r2SCAN+rVV10 run on Cs2ZrSe3 (Cmcm) finished: modulus of elasticity in shear = 10 GPa, tensile modulus = 25 GPa
HSE06+D3 run on K3P (potassium phosphide) (P63/mmc, no. 194) finished: cell volume per atom = 32 Å³ per atom
DD-RSH-CAM with spin-orbit coupling run on Be4Te3Se (P-4m2) finished: calculated bandgap difference (lowest direct − fundamental, DD-RSH-CAM) = 0.00 eV
hybrid DFT (HSE06) run on rubidium titanium niobium oxide (RbTi3NbO9) (Pmn21, no. 31) finished: calculated band gap = 4.1 eV